ZrGeO4 [I41/a], P substituting for Ge, 1 in 10 / N12 / net spin moment of the cell: 0.995 μB / largest spin moment on one atom: 0.244 μB